[r2SCAN] Cu2OSe [I-42d]: E_f = -0.33 eV atom⁻¹
[r2SCAN] Na2SrBr4 [C2/m]: avg. distance from Na to its 4 NNs = 2.902 Å
[PET-MAD-S 1.6+D3(BJ) (machine-learned potential)] YGe2NbO8 [I-4]: volume = 10.5 A^3/atom
[HSE06] NaGaH [R-3m]: theoretical energy gap = 0.39 eV
[r2SCAN] Nb3Fe3Ni3InGa2 [Imm2]: net spin moment = 0.50 μ_B/atom
[DD-r2SCANH] ScAl3N4 [P3m1], (0001)-plane biaxial strain: -1%: theoretical energy gap = 4.73 eV
[LAK] LiRh2Al [Fm-3m]: E_f = -0.71 eV atom⁻¹
[r2SCAN+SOC] TiSnTe4 [P3m1], (0001)-plane biaxial strain: +1.5%: theoretical energy gap = 0.00 eV
[BEEF-vdW] CaCo2Si2 [I4/mmm], -2.4% biaxial strain in the (001) plane: volume = 14.6 A^3/atom
[vdW-DF-cx] NiPt2Co [P4/mmm]: density of states within about 0.4 eV of the Fermi energy = 1.385 states/eV per atom, spin polarisation in the vicinity of the Fermi level = -55.13 %, largest local spin magnetic moment μ_spin = 1.907 μB
[HSE06] TaIrNi [P63/mmc]: density of states within about 0.2 eV of the Fermi energy = 0.188 states/eV per atom, VRH shear modulus G = 115.9 GPa, E_Hill = 307.7 GPa, C11 = 480.5 GPa, C12 = 283.0 GPa, C13 = 140.7 GPa
[PBEsol] NbSi3C4 [R3m]: density of states within about 0.2 eV of the Fermi energy = 0.394 states/eV per atom
[r2SCAN+D3(BJ)] InSbSeTe2 [C2/m] (remark: without LO-TO splitting): highest Γ-point phonon frequency = 185 cm⁻¹
[r2SCAN] NiCoGe4 [Cmmm]: cell parameter a = 7.928 Å, unit-cell parameter b = 7.907 Å, lattice parameter c = 3.211 Å, density = 6.734 g/cc, average distance from each atom to its closest neighbor = 2.281 Å, avg. distance from Ni to its 6 NNs = 2.321 Å
[r2SCAN+D3(BJ)] alpha-AgGaO2 [R-3m] (remark: doubtful): static dielectric constant κ = 10.6
[PET-OMat-S (machine-learned potential)] Ga2Al2AsSb3 [P3m1] (remark: without LO-TO splitting): highest Γ-point phonon frequency = 319 cm⁻¹
[WC] CsKCdO2 [C2/m] (remark: doubtful: it includes the strain energy of another functional's geometry): E_f = -1.22 eV atom⁻¹
[HSE06] Ba3Ca2Bi2O2 [P-4m2]: theoretical energy gap = 0.90 eV
[GW (G0W0@PBE)] YSeCl [F-43m]: theoretical energy gap = 3.73 eV
[PBEsol] Ag4HF3 [Pm-3m]: theoretical direct band gap = 0.632 eV
[PBEsol] ScSnTe [P4/nmm], +1% (001) biaxial strain, out-of-plane dimension fixed: density of states within about 0.2 eV of the Fermi energy = 0.525 states/eV per atom, total energy per atom referenced to zero strain = 2.692 meV atom⁻¹, direction-averaged in-plane stress σip (positive for tension) = 1.670 GPa
[r2SCAN] La4Ti3O12 [R-3], (0001)-plane biaxial strain: +1.5%: static dielectric constant κ = 82.9
[r2SCAN] FrRbK2OBr2 [I4mm]: static dielectric constant κ = 7.2
[PBEsol] Hf4InC2As [P-6m2]: E_f = -0.90 eV atom⁻¹
[PBEsol+DMFT] Ti2Nb4C3 [P-3m1]: theoretical energy gap = 0.00 eV
[r2SCAN] Hf4Te3Se [C2]: volume = 22.5 A^3/atom
[rev-vdW-DF2] LaIrGe2Sn [I4mm]: volume = 22.5 A^3/atom
[vdW-DF2] hexagonal InN, uniaxially strained by -2.4% along [11-20], zero transverse strain: total energy per atom referenced to zero strain = 5.889 meV atom⁻¹, uniaxial stress σ (positive in tension) = -4.435 GPa
[PBEsol] WRh2Al [I4/mmm]: density of states within about 0.2 eV of the Fermi energy = 0.885 states/eV per atom, average electron speed at the Fermi level = 2.906 10⁵ m/s, VRH shear modulus G = 84.42 GPa, E_Hill = 228.5 GPa, C11 = 321.3 GPa, C12 = 231.9 GPa
[PBEsol] MgSbSeSI [C2/m]: VRH shear modulus G = 23.94 GPa, E_Hill = 59.52 GPa, maximum zone-centre vibrational frequency of the computational cell = 306.8 cm⁻¹, energy relative to the composition-weighted average of MgSbSe2I and MgSbS2I in their C2/m forms = -2.173 meV atom⁻¹, ν_VRH = 0.243, longitudinal sound speed in the polycrystalline material = 3.750 km/s
[SevenNet-l3i5 (machine-learned potential)] CsNaSn2Sb2 [P-3m1] (remark: without LO-TO splitting): highest Γ-point phonon frequency = 124 cm⁻¹
[LDA+U] Hg4SSe2Te [Cmmm], same cell size and shape as Eu4SSe2Te: density of states within about 0.2 eV of the Fermi energy = 0.659 states/eV per atom